Compound & Space group & Case & Functional & Remark & Density of states N(E) averaged over approximately E$_F$ ± 0.4 eV [states/eV per atom] \\
\hline
AgCu4Bi & F-43m & Mg substituting for Ag, 1 in 4 & rev-vdW-DF2 & doubtful & 0.287 \\
TiV4Cr & C2/m & neutral Ti vacancy, 24-atom cell & hybrid DFT (HSE06) & - & 0.945 \\